Compound  System  Method  Remark  Result
Si(001) surface with a 2×1 surface unit cell and H termination  reaction Si3H8(g) + H* → Si2H5* + SiH4(g) (exchange with a surface group; the molecule's Si atom gives one of its own H atoms to the leaving group, and takes the surface's) at a surface Si atom, surface supercell of 2.36 nm²  transition-state theory on rev-vdW-DF2//r2SCAN+rVV10  not checked against measurements  log10 of the rate in s⁻¹ per unoccupied site for gas-phase reactant at 1 Torr crossing the barrier at 400 °C -7.6; log10 of the rate in s⁻¹ per unoccupied site for gas-phase reactant at 1 Torr crossing the barrier at 600 °C -5.5; log10 of the rate in s⁻¹ per unoccupied site for gas-phase reactant at 1 Torr crossing the barrier at 800 °C -4.2; log10 of the rate in s⁻¹ per unoccupied site for gas-phase reactant at 1 Torr crossing the barrier at 1000 °C -3.2; base-10 logarithm of the rate constant (s⁻¹) at 400 °C, with the adsorbed state as the initial state 1.3; base-10 logarithm of the rate constant (s⁻¹) at 600 °C, with the adsorbed state as the initial state 3.9
α-cristobalite SiO2(101) terminated by 4.9 non-geminal single silanol groups per nm²  reaction O-AlMe(OiPr)* + H → O-AlMe* + iPrOH (ligand's removal by a hydrogen atom; following O-H* + AlMe2(OiPr) → O-AlMe(OiPr)* + CH4; the grafted Al is bonded to one O and one OH of the surface), surface supercell of 1.63 nm²  transition-state theory on rev-vdW-DF2//r2SCAN+rVV10  not checked against measurements; the products lie above the transition state  log10 of the rate in s⁻¹ per unoccupied site for gas-phase reactant at 1 Torr crossing the barrier at 100 °C -5.3; log10 of the rate in s⁻¹ per unoccupied site for gas-phase reactant at 1 Torr crossing the barrier at 200 °C -3.0; log10 of the rate in s⁻¹ per unoccupied site for gas-phase reactant at 1 Torr crossing the barrier at 300 °C -1.6; log10 of the rate in s⁻¹ per unoccupied site for gas-phase reactant at 1 Torr crossing the barrier at 400 °C -0.6